Simulation summary

compound; symmetry; theory; enthalpy of formation [eV/atom]; experimental value
Th5In3B; P6_3/mcm; DFT-PBEsol; -0.26; -
Ir2HgZnIn4; P4_2/m; DFT-HSE06; -0.35; -
scandium(III) telluride (Sc2Te3); C2/m; optB86b-vdW; -1.24; -
LiPd2Cu2; Amm2; DFT-r2SCAN; -0.23; -
Sc17CO6N10; C2/m; DFT-PBEsol; -2.44; -
Li2Pb2O3; I2_13; DFT-HSE06; -1.19; -
LiIn3GaP3TeS; P2; r²SCAN+rVV10; -0.58; -
MgZr4N6; P-1; DFT-HSE06; -1.58; -
LaAlO3; I4/mcm; DFT-r2SCAN; -3.62; LaAlO3 (perovskite, R-3c): formation enthalpy = -3.7345 eV/atom (298 K)
ZrBeAl; P-6m2; r²SCAN+rVV10; -0.42; -
ScHO; F-43m; DFT-r2SCAN; -2.39; -
Pb2Ce2N2Se3; R-3m; DFT-r2SCAN; -1.31; -